Calculated properties

formula  system  functional  remark  result
Br diffusion in bulk Rh  -  DFT (r2SCAN)  this method missed its lab check  diffusion barrier of the Br_RhV_Rh pair 2.19 eV
(2×1)-reconstructed Si0.5Ge0.5(100) surface with each dimer atom terminated by one fluorine atom  etch step (*Ge)(*Si)(*SiF)GeF + HF(g) → (*Ge)(*Si)GeF2 + *SiHF (HF breaking the Ge-Si dimer bond), reactive Ge (initial bond lengths to F, Si, Si, Ge of 1.75, 2.40, 2.47, 2.44 Å), scission of the 2.47 Å bond, 1.22 nm² supercell  RPBE//r²SCAN+rVV10  not checked against measurements; one random arrangement of the alloy  E_ads of the reactant (negative if bound) -0.12 eV; reaction energy from separated reactants to product -0.22 eV